chromium diphosphide (CrP$_2$) (space group C2/m), (100)-oriented surface, 7.1 Å thick layer; r2SCAN meta-GGA; N(E) within ~0.2 eV of E$_F$ 0.481 states/eV per atom
Ca3Ni4In4 (space group I-43m), (001) surface, 3.8 Å film; DFT-LDA; N(E) within ~0.2 eV of E$_F$ 0.809 states/eV per atom
Sc5PtAu4 (space group P4/mmm); SG4; N(E) within ~0.2 eV of E$_F$ 0.717 states/eV per atom
TaW$_5$Mo(100) (space group Fmm2), 7.9 Å thick layer; DFT (PBEsol); N(E) within ~0.2 eV of E$_F$ 0.882 states/eV per atom
Zr$_2$WSi$_2$(100) (space group P4/mbm), 13.3 Å thick layer; DFT (PBEsol); N(E) within ~0.2 eV of E$_F$ 0.701 states/eV per atom
anticotunnite magnesium silicide(001), 8.0 Å thick layer; r²SCAN+D4; N(E) within ~0.2 eV of E$_F$ 0.146 states/eV per atom
PdIn$_2$, slab model of the (111) surface, thickness ≈ 7 Å, Cd substituted for the outermost In; HSE06 hybrid DFT (remark: doubtful); N(E) within ~0.2 eV of E$_F$ 0.392 states/eV per atom
Ni$_4$Zn(110) (space group I4/m), 7.8 Å thick layer; DFT (PBEsol); N(E) within ~0.2 eV of E$_F$ 1.545 states/eV per atom; spin polarisation in the vicinity of the Fermi level -66.85 %; maximum local spin moment 0.489 Bohr magnetons
Ag$_3$InSn$_2$(010) (space group Cmcm), 12.8 Å thick layer; HSEsol (remark: doubtful); N(E) within ~0.2 eV of E$_F$ 0.279 states/eV per atom
(11-20)-oriented Mn2YSi surface (space group R3m), film thickness 5.8 Å; r2SCAN meta-GGA (remark: doubtful); N(E) within ~0.2 eV of E$_F$ 0.612 states/eV per atom; spin polarisation in the vicinity of the Fermi level -17.35 %; maximum local spin moment 3.175 Bohr magnetons
La$_2$GaTe(11-20) (space group R-3m), 8.6 Å thick layer; r2SCAN meta-GGA; N(E) within ~0.2 eV of E$_F$ 0.705 states/eV per atom
Hf$_2$ZnC (space group Cmcm); r²SCAN+SOC; N(E) within ~0.2 eV of E$_F$ 0.373 states/eV per atom